Computed values

* VNiGe in Pnma, (110) surface, 4.6 Å film: r2SCAN+rVV10 electronic DOS in a window of about ±0.2 eV centered on the Fermi energy 0.716 states/eV per atom
* Ag₅Au₄In(100) slab in C2/m, 7.2 Å thick: DFT-HSE06 (remark: doubtful) electronic DOS in a window of about ±0.2 eV centered on the Fermi energy 0.193 states/eV per atom
* ordered Hf₀.₅Zr₀.₅Ga(110) slab in I4₁md, 6.8 Å thick: HISS electronic DOS in a window of about ±0.2 eV centered on the Fermi energy 0.588 states/eV per atom
* Co₃Ni₂Ru₂(010) slab in Cm, 5.3 Å thick: DFT-r2SCAN electronic DOS in a window of about ±0.2 eV centered on the Fermi energy 0.988 states/eV per atom, spin polarization near EF -41.95 %, maximum local spin moment 2.159 Bohr magnetons
* dimagnesium silicide(001) slab in Pnma, 4.0 Å thick: optB86b-vdW electronic DOS in a window of about ±0.2 eV centered on the Fermi energy 0.099 states/eV per atom
* ZrAg4, (001) film, about 14 Å thick ({110} on the underlying cubic axes), with Cd for the outermost Ag: DFT-HSE06 electronic DOS in a window of about ±0.2 eV centered on the Fermi energy 0.459 states/eV per atom
* CuNi(10-11) slab in R-3m, 6.4 Å thick: DFT (LDA) electronic DOS in a window of about ±0.2 eV centered on the Fermi energy 1.215 states/eV per atom, spin polarization near EF -68.95 %, maximum local spin moment 0.564 Bohr magnetons
* C₂GaNb₄P(11-20) slab in P-6m2, 8.0 Å thick: rev-vdW-DF2 electronic DOS in a window of about ±0.2 eV centered on the Fermi energy 0.668 states/eV per atom